* Ce-doped tetragonal HfO2 (P42/nmc) with 6.25% of the cation sites substituted, in-plane lattice fixed to the polar phase's (001) plane at -2% biaxial strain, most stable orientation of this phase, one Hf30Ce2O64 special quasirandom structure: r2SCAN+rVV10 density 10.420 g/cm³, effective polar phonon frequency 162 cm-1
* gas-phase reaction IrCp(CO)(PEt3) → IrCp(PEt3) + CO: a collision-limit estimate on PBE0-D3(BJ) (remark: not checked against measurements; a species has a lower, rearranged form) log10 of an upper bound on the high-pressure rate constant in s⁻¹ (200 °C) -16.0, log10 of an upper bound on the high-pressure rate constant in s⁻¹ (300 °C) -9.8, log10 of an upper bound on the high-pressure rate constant in s⁻¹ (400 °C) -5.5
* glassy phosphosilicate network of composition Si32P4O74 with 0.125 P atoms per Si, one Xe atom, at the minimum-energy site of one simulation cell, centre 3.25 Å from the closest atom of the guest-free glass, closest contact Xe···O = 3.32 Å: r2SCAN+rVV10 (remark: not checked against measurements; the glass is a bond-switching model) solution energy (from the free gas, negative if bound) -0.34 eV, zero-point correction to the solution energy 0.01 eV
* beta-Ga2O3 (C2/m), In on Ga's site, octahedral Ga site, neutral, 1e20 defects/cm³, averaged over directions: r2SCAN + T-matrix and Boltzmann transport (remark: this method missed its lab check) lattice thermal conductivity at 300 K (with only the defect's mass change) 18.0 W/(m K), lattice thermal conductivity at 300 K (with only the defect's force-constant change) 17.9 W/(m K)
* aqueous cleavage of the Ge-O bond of Ge(OH)3-OH by H2O2 (keeping its O-O bond), microsolvated by 3 extra waters, 1 mol/L etchant, associative route: LC-ωPBE-D3(BJ)/SMD//B3LYP-D4 (remark: this method missed its lab check; the change with temperature is unreliable) log10 of the Eyring rate per bond in s⁻¹ (80 °C, 1 mol/L of etchant) 0.9
* Br/Cu(111) at a coverage of 1.5 atoms/nm², recoil ejection of Br from the surface, PKA: outermost Br with 3 Br–Cu bonds to the surface, direction: outward normal, cell: 0.66 nm², temperature: 0 K: r2SCAN molecular dynamics (remark: this method missed its lab check on differences between elements' cohesive energies) threshold recoil energy 3.37 eV, ratio of the threshold recoil energy to the frozen-atom removal energy 1.05
* Os (P63/mmc), unsupported (0001) film with a thickness of 1.51 nm, made, number of atomic layers N = 7: PBEsol on rescaled r2SCAN geometries (remark: this method missed its lab check on elements' work functions) work function 5.45 eV
* am-InGaZnO4, In atom (bonded to 6 O; 3.68 Å from the defect) at interstitial H (charge -1; as a hydroxyl; nearest metals Zn at 2.4 Å, Zn at 2.5 Å, Ga at 2.5 Å, Ga at 2.5 Å and In at 2.8 Å): HSE06 on r2SCAN geometries (remark: such values missed their lab check, which had only other elements; a learned potential made the glass; metals trap two of the electrons, and in HSE06 such forms are almost never as stable as charge +1) quadrupole coupling C_Q of ¹¹⁵In -90 MHz
* monoclinic ZrO2 (P21/c), Si on Zr's site next to interstitial F, charge -1, atom: Si with 1 F at 1.54 Å, 3 O at 1.60 to 1.63 Å and 1 Zr at 2.83 Å, part of the defect: PBEsol ΔSCF on r2SCAN geometries (remark: such values missed their lab check; the frozen core may make Si's shifts 10 to 20% too large) core-level Si 2p binding-energy shift (relative to Si on Zr's site at charge 0) -0.36 eV
* Si(001)–SiO2 interface, Si atom (bonded to 3 O at 1.60 to 1.61 Å and 1 Cl at 2.02 Å; bonded to the added Cl; 3.8 Å into the amorphous SiO2 from the interface) at an O dangling bond (backed by one Si) with Cl in place of the O (charge 0; 4.0 Å into the amorphous SiO2 from the interface) in a stack: PBEsol ΔSCF on HSE06 geometries (remark: atoms' shifts narrowly missed their lab check; one small model of the interface; the frozen core made Si's shifts 12% too large in test molecules) core-level Si 2p binding-energy shift (relative to the same atom without the defect) 0.35 eV, initial-state part of the Si 2p shift (relative to the same atom without the defect) 0.59 eV, final-state (screening) part of the Si 2p shift (relative to the same atom without the defect) -0.24 eV
* adsorbed cyclo-C(CH2CH3)CH2CH2CH2CH2CH on the (0001) surface of ruthenium: rev-vdW-DF2 (remark: this method missed its lab check on binding energies) harmonic free energy of adsorption at 10 Pa (200 °C) -0.26 eV, harmonic free energy of adsorption at 10 Pa (300 °C) 0.03 eV, harmonic free energy of adsorption at 10 Pa (400 °C) 0.31 eV
* CH3-functionalized a-SiO2 with 4.1 Si-CH3 sites per nm², C atom (in C3H6O2; bonded to 3 H and C) of reacted EtCOOH (turned into C4H9O2 (with CH3 from the slab, on Si)), surface coverage 0.69 nm⁻²: r2SCAN on r2SCAN+rVV10 geometries (remark: one small patch, and a learned potential made the glass; other products may be lower) Bader charge of C (ground state) -0.01 e, Bader charge of C (with the core hole, counting its charge) -1.12 e, adsorbate's gain of Bader electrons with the core hole (which overstates the charge transfer) 0.12
* CoSi (P213), unsupported (111) film with a thickness of 1.27 nm, made, Co-terminated upper face with the next Si layer 0.71 Å below the cut, dissimilar lower face, 20 atomic layers, I ∥ [10-1] at 300 K: r²SCAN (remark: not checked against measurements; magnetic here, unlike the bulk, perhaps spuriously; functionals differ widely on its moments) ballistic conductance per width 1.11 G₀/nm, ballistic conductance per cross-sectional area 0.0678 ×10¹⁵ S/m², ratio to the bulk's ballistic conductance per area 1.03, ratio to the bulk's conductivity (at the same constant relaxation time) 0.909, share of the ballistic conductance in the majority spin channel 99 %
* CuCl adsorbed on Al-terminated θ-CuAl2(001) precovered with 5.5 Cl per nm², 1.46 nm² cell: RPBE//rev-vdW-DF2 (remark: the same calculation in rev-vdW-DF2 missed its lab check on clean surfaces; the layer rearranges into a higher form than its reference, and a lower one may exist) adsorption energy (negative if bound) -1.84 eV
* bulk solid MgCl2 (R-3m), etch reaction MgCl2(s) + 2 HBr(g) → MgBr2(g) + 2 HCl(g): ωB97M-V//r2SCAN+rVV10 (remark: only r2SCAN+rVV10 has a lab check's verdict) overall reaction energy per atom removed 2.52 eV
* anatase TiO2 co-doped with 1 N and 1 F on O sites per 16 formula units, most stable configuration found, fully relaxed cell, orthorhombic Pmm2, parent anatase axes with a ≤ b: r2SCAN+rVV10 (remark: not checked against measurements) lattice constant a 3.775 Å, lattice constant b 3.792 Å, lattice constant c 9.530 Å, volume per formula unit 34.11 Å³